{"compound": "BiVF6", "space_group": "R-3, rhombohedral", "method": "GGA-PBEsol", "volume per atom [Å³/atom]": 15.5}
{"compound": "BAl6P2As5", "space_group": "Imm2, orthorhombic", "method": "GFN1-xTB (tight binding)", "volume per atom [Å³/atom]": 20.2}
{"compound": "AgAu", "space_group": "Pmma, orthorhombic", "method": "DFT-LDA", "volume per atom [Å³/atom]": 16.4}
{"compound": "Ru9Pt", "space_group": "P-6m2", "system": "at 10 GPa", "method": "GFN1-xTB (tight binding)", "volume per atom [Å³/atom]": 13.9}
{"compound": "ZrIr3B", "space_group": "Pm-3m, cubic", "method": "PET-OMat-S (machine-learned potential)", "volume per atom [Å³/atom]": 14.5}
{"compound": "UCu2P2O10", "space_group": "C2/m, monoclinic", "system": "+2% biaxial strain in the (010) plane", "method": "SevenNet-0 (machine-learned potential)", "volume per atom [Å³/atom]": 14.0}
{"compound": "PtAgIr6", "space_group": "P4/mmm, tetragonal", "method": "HSE", "volume per atom [Å³/atom]": 14.5}
{"compound": "B5PBi2Sb2", "space_group": "I-4m2, tetragonal", "method": "r²SCAN", "volume per atom [Å³/atom]": 17.6}